Computed values

[r2SCAN on HSE06 geometries] baddeleyite-type HfO2, Ba dopant on a Hf site paired with H at an interstitial site (Ba_Hf–H_i), charge 0, spin 1/2, about C1 symmetry, nucleus: O with 3 Hf at 2.00 to 2.88 Å, 1 O at 2.04 Å and 1 Ba at 2.44 Å, 2.04 Å from the atom with the most spin (remark: this charge is never the stable one; in a test radical the isotropic part was over 25% off the all-electron value): a_iso(¹⁷O) = -85.8 MHz, anisotropic ¹⁷O hyperfine coupling constant b (A∥ = a + 2b) = -70.3 MHz